First-principles data

A (110)-oriented surface of Co5Si in P4/mmm (t_film = 7.3 Å) was studied in DFT-r2SCAN, where its magnetic moment equals 1.3 μB/atom. Within DFT-PBEsol, Au4Si in C2221 is found to have a formation energy of 0.0 eV/atom.